When H adatom on Mo(110) precovered with 5.3 CH₃ per nm² (1.12 nm² surface supercell) is calculated with rev-vdW-DF2, the shortest interfacial H–Mo bond, adsorbate H to surface Mo is 1.89 Å.